Within r²SCAN, LiAg3O2 (Ibam) is found to have a highest phonon frequency of 533 cm-1, a highest longitudinal phonon frequency at gamma of 533 cm-1, a mean phonon frequency of 241 cm-1, a Debye temperature of the mean phonon frequency of 462 K, a widest phonon gap of 47 cm-1 and a zero point energy of 44.8 meV/atom. monoclinic Sn3GeSe4 (Pm, monoclinic) was studied in r²SCAN+rVV10 and r²SCAN, where its electron Frohlich coupling equals 0.448, its electron polaron binding equals 9.8 meV, its electron polaron mass equals 0.29 m_e, its hole Frohlich coupling equals 0.484, its hole polaron binding equals 11 meV and its hole polaron mass equals 0.33 m_e. 6R-CaGe2 (R-3m, rhombohedral) was studied in r²SCAN + spin-orbit coupling (remark: The undoped crystal's own electrons and holes change the coefficient by 10 μV/K or more up to 10²⁰ per cm³ at 300 K, up to 10²⁰ at 600 K and up to 10²⁰ at 900 K, and the second set's often at heavier doping and lower temperature too. Those values, of which some even have their sign reversed, hang on the overlap, and on giving electrons and holes the same relaxation time. r2SCAN can close a real gap. HSE06 gives these bands no gap), where its undoped carriers of each sign (300 K) equals 2.4e+20 per cm³, its undoped carriers of each sign (600 K) equals 2.6e+20 per cm³ and its undoped carriers of each sign (900 K) equals 3.1e+20 per cm³. monoclinic V3S4 (C2/m, monoclinic) (at a temperature of 600 K) was studied in r²SCAN, where its lattice thermal conductivity equals 5.7 W/(m K), its isotopically pure lattice thermal conductivity equals 5.7 W/(m K), its lattice thermal conductivity in 100 nm grains equals 4.2 W/(m K), its lattice thermal diffusivity equals 2.4 mm²/s, its isochoric heat capacity equals 2.41 MJ/(m³ K) and its heat capacity weighted anharmonic linewidth percent of frequency equals 1.6. Within r²SCAN+rVV10, tetragonal In2Te2Se (I4_1md, tetragonal) is found to have a highest mode slope of 6.1 cm-1/GPa, a highest mode Gruneisen parameter of 0.42, a least Gruneisen parameter of modes from 50 cm-1 of -0.6 and a bulk modulus of 16 GPa. monoclinic Ag2PdF5 (C2/c, monoclinic) was studied in r²SCAN, where its formation energy equals -1.37 eV per atom. CaGa4O7 (Pmn21) was studied in r²SCAN, where its mean phonon frequency (Ca) equals 153 cm-1, its mean phonon frequency (Ga) equals 251 cm-1 and its mean phonon frequency (O) equals 465 cm-1. cubic TiTa3C4 (Pm-3m, cubic) was studied in r²SCAN, where its mean linear thermal expansion (1000 K) equals 7.3 ppm/K and its mean linear thermal expansion (1300 K) equals 7.4 ppm/K. Within HSE06 + spin-orbit coupling, holes in ThNBr (P4/nmm) is found to have a Seebeck coefficient at 600 K (doping 1e+18 per cm³) of 769 μV/K, a Seebeck coefficient at 600 K (doping 1e+19 per cm³) of 570 μV/K, a Seebeck coefficient at 600 K (doping 1e+20 per cm³) of 373 μV/K and a Seebeck coefficient at 600 K (doping 1e+21 per cm³) of 180 μV/K. Within r²SCAN, Tl2MoO4 (C2) is found to have a mean on site force constant (Tl) of 34 N/m, a mean on site force constant (Mo) of 929 N/m and a mean on site force constant (O) of 220 N/m. TlSbP2S6 (P21) was studied in r²SCAN, where its powder d equals 21.1 pm/V, its largest d with pump and harmonic polarised alike equals 44.9 pm/V and its Miller ratio equals 0.119 pm/V. Within r²SCAN + spin-orbit coupling, valence-band holes in tetragonal SrS2 (I4/mcm, tetragonal) is found to have a Seebeck coefficient at 900 K (doping 1e+18 per cm³) of 606 μV/K, a Seebeck coefficient at 900 K (doping 1e+19 per cm³) of 408 μV/K, a Seebeck coefficient at 900 K (doping 1e+20 per cm³) of 220 μV/K and a Seebeck coefficient at 900 K (doping 1e+21 per cm³) of 86 μV/K.